DFT results

WC predicts that cubic Al1 Au1 Li1 Sc1(110) surface [#216] (9.0 Å thick film) (remark: doubtful: it includes the strain energy of another functional's geometry) has a surface energy γ of 1.45 J m-2.

DFT-r2SCAN gives tetragonal In1 Pd2 Zr3(110) surface [#123] (6.6 Å thick film) a surface energy γ of 1.40 J m-2.

HSE12 gives hexagonal Bi1 N2 S1 Ti4(11-20) surface [#187] (6.4 Å thick film) (remark: doubtful: it includes the strain energy of another functional's geometry) a surface energy γ of 1.42 J m-2.

OFR2 gives the (010) surface of MgZnTe2 [Pna21] (17.7 Å film) (remark: doubtful: it includes the strain energy of another functional's geometry) a surface energy γ of 0.32 J m-2.

HISS gives orthorhombic Co1 Ga2(001) surface [#63] (6.9 Å thick film) (remark: doubtful: it includes the strain energy of another functional's geometry) a surface energy γ of 1.45 J m-2.

HISS predicts that orthorhombic Ag2 Ca1 Se4 Si1(100) surface [#23] (7.0 Å thick film) (remark: doubtful: it includes the strain energy of another functional's geometry) has a surface energy γ of 0.20 J m-2.

WC predicts that tetragonal Cl2 F1 Rb1(110) surface [#123] (8.4 Å thick film) has a surface energy γ of 0.12 J m-2.

DFT-HSE06 gives monoclinic Ag3 Cs1 Se2(100) surface [#12] (22.8 Å thick film) a surface energy γ of 0.38 J m-2.

PET-OMAD-S (machine-learned potential) gives hexagonal Au6 Ba2 Ge3(10-10) surface [#189] (20.5 Å thick film) a surface energy γ of 0.56 J m-2.

EAM (force field) gives orthorhombic Co4 Ni1 Pt3(010) surface [#71] (5.6 Å thick film) a surface energy γ of 2.48 J m-2.

DFT-HSE06 predicts that the (100) surface of Pd6CuAl2 [Fmmm] (8.0 Å film) (remark: doubtful: it includes the strain energy of another functional's geometry) has a surface energy γ of 1.48 J m-2.

DFT (LDA) predicts that tetragonal Ag1 Cu5 Pt4(101) surface [#123] (5.4 Å thick film) (remark: doubtful: it includes the strain energy of another functional's geometry) has a surface energy γ of 2.50 J m-2.

PET-MAD-S 1.6 (machine-learned potential) gives tetragonal Au4 Ca1 Pd2(101) surface [#139] (8.4 Å thick film) a surface energy γ of 1.12 J m-2.

PET-MAD-S 1.6 (machine-learned potential) gives tetragonal Br2 Cl4 Pd1 Tl2(100) surface [#139] (6.9 Å thick film) a surface energy γ of 0.12 J m-2.

SevenNet-0 (machine-learned potential) predicts that rhombohedral Mg1 Ni4 P2(11-20) surface [#166] (9.4 Å thick film) has a surface energy γ of 1.29 J m-2.

DFT-r2SCAN gives monoclinic O5 Ti1 W1(010) surface [#8] (5.7 Å thick film) a surface energy γ of 0.74 J m-2.